Calculated properties

According to DFT (r2SCAN), the (100) face of ordered Mg<sub>0.25</sub>Hg<sub>0.5</sub>Zn<sub>0.25</sub>S [Pmn2<sub>1</sub>] has a surface energy of 0.37 J/m².

According to DFT (r2SCAN), the (111) face of Zr<sub>3</sub>P [P4<sub>2</sub>/n] has a surface energy of 1.87 J/m².

According to DFT (r2SCAN), the (221) face of ThNi<sub>2</sub>RuBe<sub>2</sub> [Cmmm] (no spin) has a surface energy of 2.12 J/m².

According to DFT (r2SCAN), the (112) face of MgPd<sub>11</sub>P<sub>2</sub> [P4/mmm] has a surface energy of 1.52 J/m².